{"formula": "orthorhombic Ir2 La1 Si4", "sg": "Pnma", "xc": "r²SCAN", "field gradient's asymmetry (La)": 0.14}
{"formula": "orthorhombic Bi1 Hg1 Te3 Tl1", "sg": "Cmcm", "xc": "r2SCAN+rVV10", "field gradient's asymmetry (Tl)": 0.07}
{"formula": "orthorhombic Fe1 Ir1 Pt2", "sg": "Cmmm", "xc": "r²SCAN", "field gradient's asymmetry (Fe)": 0.33, "field gradient Vzz (Ir) [×10²¹ V/m²]": 3.01, "field gradient's asymmetry (Ir)": 0.67, "quadrupole coupling size (Ir) [MHz]": 59.4, "highest NQR line (Ir) [MHz]": 31.8}
{"formula": "tetragonal Cl4 Cs2 I2 Os1", "sg": "I4/mmm", "xc": "r2SCAN+rVV10", "field gradient's asymmetry (Cs)": 0.44, "highest NQR line (Cs) [MHz]": 0.061, "field gradient Vzz (Os) [×10²¹ V/m²]": 33.7, "field gradient's asymmetry (Os)": 0.17}
{"formula": "monoclinic In2 Sn1 Te2", "sg": "C2/m", "case": "119Sn Mössbauer spectrum", "xc": "r2SCAN+rVV10", "field gradient's asymmetry (Sn)": 0.18}
{"formula": "orthorhombic Au1 Mn1 Ni1", "sg": "Cmcm", "xc": "r²SCAN", "field gradient's asymmetry (Mn)": 0.69}
{"formula": "monoclinic Ca8 Ga1 In2", "sg": "C2/m", "xc": "r²SCAN", "field gradient's asymmetry (Ga)": 0.35}
{"formula": "orthorhombic Cr1 Cu5 Pt6", "sg": "Immm", "xc": "r²SCAN", "field gradient's asymmetry (Cr)": 0.52, "quadrupole coupling size (Cr) [MHz]": 0.748, "highest NQR line (Cr) [MHz]": 0.391}
{"formula": "orthorhombic Ir3 Mn2 Ni3", "sg": "Pmmm", "xc": "r²SCAN", "field gradient's asymmetry (Mn)": 0.17}
{"formula": "WRuPt4", "sg": "C2/m", "xc": "r²SCAN", "field gradient's asymmetry (Ru)": 0.51}
{"formula": "VNiPt3", "sg": "C2/c", "xc": "r²SCAN", "field gradient's asymmetry (Ni)": 0.85}
{"formula": "trigonal Ag1 Cr1 Ir1 O6", "sg": "P-31c", "xc": "r²SCAN", "field gradient's asymmetry (Ag)": 0.43, "field gradient's asymmetry (Cr)": 0.34}